First-principles data

Sn4S5SeTe2 (Pm)
functional: optPBE-vdW
density of states within about 0.4 eV of the Fermi level: 0.232 states/eV per atom

BaWN3 (P1), C substituting for N (site 6 of 6), 8.33% C
functional: optPBE-vdW
remark: doubtful: the moment doesn't fit the electron count, so bands are partly filled on this k-mesh
net spin moment of the cell: 0.749 μB
largest spin moment on one atom: 0.112 μB

Al2BaSe4 (Cccm)
functional: r²SCAN
mean electron mass: 0.54 m_e

cadmium silicon phosphide (CdSiP2) (I-42d), substitutional iron on the cadmium site (Fe_Cd), 1 in 10
functional: PBEsol+U
net spin moment of the cell: 4 μB
largest spin moment on one atom: 3.551 μB

Al3CuNi(11-20) surface (R3m), 5.5 Å film
functional: LDA
remark: doubtful
density of states within about 0.2 eV of the Fermi level: 0.437 states/eV per atom

NbTiC (R3m), substitutional phosphorus on the carbon site (P_C) (site 2 of 2), 1 in 8
functional: r²SCAN
lattice constant c: 15.27 Å
mean distance from the doped site to its 6 nearest neighbours: 2.341 Å
change in volume per atom: 3.263 %

GaZn8Mg3 (Cm)
functional: OFR2
density of states within about 0.4 eV of the Fermi level: 0.281 states/eV per atom

inverse Heusler GaCoMn2(110) surface (F-43m), 4.0 Å film
functional: GGA-PBEsol
mean distance to the nearest neighbour: 2.492 Å
distance between the film's outermost nuclei: 2.912 Å
shortest distance between two atoms: 2.469 Å

SrBaSi(110) surface (F-43m), 5.5 Å film
functional: GGA-PBEsol
electron affinity: 2.23 eV

HfZr2Cu (P4/mmm), (110) surface, 6.7 Å film
functional: GGA-PBEsol
work function: 3.90 eV

Ag4Ca2Ba2TeS3F4 (I4mm)
functional: GGA-PBEsol
energy of mixing from BaCaAg2Te2F2 and BaCaAg2S2F2 in the P4mm structure: 26.02 meV/atom

Zn3Hf2(001) surface (Cmcm), 4.2 Å film
functional: r²SCAN
surface energy: 1.70 J/m2

HgCu2O4 (I41/a), substitutional gallium on the mercury site (Ga_Hg), 1 in 4
functional: vdW-DF
theoretical gap between filled and empty levels: 0.000 eV

Lu5SbTeO12 (P1)
functional: SOGGA11
remark: doubtful: it includes the strain energy of another functional's geometry
energy of mixing from Sb6TeO12 and Lu6TeO12 in the R-3 structure: 28.03 meV/atom

ZrMo2B4 (C2/m)
functional: HISS
density of states within about 0.4 eV of the Fermi level: 0.251 states/eV per atom

AlPdTi(10-10) surface (P63/mmc), 7.7 Å film
functional: r2SCAN+SOC
remark: doubtful: it includes the strain energy of another functional's geometry
surface energy: 2.04 J/m2

W3TiN4(100) surface (Imm2), 4.3 Å film
functional: r2SCAN+D3(BJ)
work function: 4.16 eV

In6Se5S (P3m1), substitutional cadmium on the indium site (Cd_In) (site 2 of 6), 1 in 18
functional: LDA
remark: doubtful: it includes the strain energy of another functional's geometry
substitution energy: 0.86 eV

Au4VHf(101) surface (P4/mmm), 9.6 Å film
functional: GGA-PBEsol
surface energy: 1.94 J/m2

zinc oxide (ZnO) (F-43m), substitutional platinum on the zinc site (Pt_Zn), 1 in 16
functional: r²SCAN
largest spin moment on one atom: 1.123 μB

HgB2SnO6 (R-3)
functional: r²SCAN
hole mass (harmonic mean over directions): 1.665 m_e
shear modulus (Hill average): 42.21 GPa
Young's modulus (Hill average): 115.4 GPa
elastic constant C11: 284.2 GPa
elastic constant C12: 131.9 GPa
elastic constant C13: 104.2 GPa

Pt12VNbTi2 (I4/mmm)
functional: MACE-MPA-0 (machine-learned potential)
energy of formation: -0.68 eV/atom

Cd8SeS3Te4 (Pm)
functional: MACE-MPA-0 (machine-learned potential)
volume: 31.9 Å³/atom

Sn2PbTe3(100) surface (Immm), 9.0 Å film
functional: HSEsol+SOC
theoretical smallest direct gap: 0.757 eV